{"formula": "Al2In2N6ScY", "sg": "Pm, monoclinic", "xc": "PBE0+D3(BJ)", "remark": "doubtful: it includes the strain energy of another functional's geometry", "E_mix (ref. ScInAlN3 and YInAlN3, both P3m1) [meV per atom]": 11.56}